DFT results

low-density amorphous InGaZnO4 (5.24 g/cm³), Zn atom (neighbours O at 1.97, 1.99 and 1.99 Å; nearest metal Ga at 2.89 Å; 1.75 Å from the defect) at an O vacancy with one H 2.5 Å away (charge 0; as H on metal; the missing O was bonded to 1 Ga and 2 Zn; the metals nearest to the vacant site are Ga at 1.7 Å, Zn at 1.8 Å, Zn at 2.2 Å, Ga at 3.5 Å and Zn at 3.6 Å) | DFT (r2SCAN) (remark: a learned potential made the glass; this form is never the stable one in HSE06) | net s spin on the atom (in its PAW sphere) 0.063 electrons | net p spin on the atom (in its PAW sphere) 0.052 electrons | net d spin on the atom (in its PAW sphere) 0.003 electrons